Computed values

Y2C6Sb [P-3m1] by r2SCAN+rVV10 => formation energy -0.38 eV/atom
PtScSn [#216] by r²SCAN => formation energy -1.11 eV/atom
B$_2$V$_3$ [#127] by r²SCAN => formation energy -0.80 eV/atom [experiment: formation enthalpy -303.76 kJ/mol, or -0.62965 eV/atom (298 K)]
CdO$_2$Tl$_2$ [#164] by r2SCAN+rVV10 => formation energy -0.93 eV/atom
Ca$_2$NaO$_{10}$Ta$_3$ [#119] by r2SCANh => formation energy -3.14 eV/atom
Hf$_2$LaO$_6$Rb [#38] by HSEsol => formation energy -3.43 eV/atom
YbGaAl [P63/mmc] by r²SCAN => formation energy -0.54 eV/atom
As$_2$MoNa$_2$Pd [#11] by r²SCAN => formation energy -0.47 eV/atom
AgNa$_3$S$_2$ [#167] by r²SCAN => formation energy -0.99 eV/atom
PaUO5 [Ima2] by r2SCAN+rVV10 => formation energy -3.65 eV/atom
Cu4FeS5 [Imm2] by GGA-PBE => formation energy -0.26 eV/atom
Ba$_2$S$_6$Th [#137] by GGA-PBE => formation energy -1.68 eV/atom
AsF$_6$K [#225] by r²SCAN => formation energy -2.62 eV/atom
H$_2$Na$_2$Pt [#139] by r²SCAN => formation energy -0.38 eV/atom
AuInNa$_2$ [#63] by r²SCAN => formation energy -0.25 eV/atom
Cl$_2$K$_4$P$_2$Pd [#46] by r2SCAN+rVV10 => formation energy -1.31 eV/atom
F$_4$Ge [#217] by r2SCAN+D4 => formation energy -2.54 eV/atom
Na2Ba4W2O11 [Amm2] by r²SCAN => formation energy -2.77 eV/atom
Li2MgTiO4 [Pna21] by r²SCAN => formation energy -2.85 eV/atom
Ga$_3$MoO$_6$ [#148] by r²SCAN => formation energy -1.99 eV/atom
As$_4$Ga$_2$GeZn [#82] by r²SCAN => formation energy -0.33 eV/atom
Ce6GdTh [I4mm] by r²SCAN => formation energy 0.07 eV/atom
Ga$_2$Ru$_3$W [#12] by r²SCAN => formation energy -0.31 eV/atom
CoF$_6$K$_2$Pd [#123] by r2SCAN+U => formation energy -2.40 eV/atom
Nb$_3$Rh [#65] by r²SCAN => formation energy -0.19 eV/atom
O$_5$PSnV [#2] by r²SCAN => formation energy -2.27 eV/atom
Hg$_2$Li$_{10}$S$_7$ [#42] by r²SCAN => formation energy -1.19 eV/atom
La5Au6In7 [Amm2] by r²SCAN => formation energy -0.77 eV/atom
GaInTe$_2$ [#8] by r²SCAN => formation energy -0.45 eV/atom
BaHg$_2$Sn$_2$ [#136] by r²SCAN => formation energy -0.36 eV/atom
CaC2 [C2/m] by r²SCAN => formation energy -0.13 eV/atom [experiment: CaC2 (C11, I4/mmm): formation enthalpy -59.8 kJ/mol (298 K)]
Br$_6$Fe$_2$V [#10] by r2SCAN+rVV10 => formation energy -0.85 eV/atom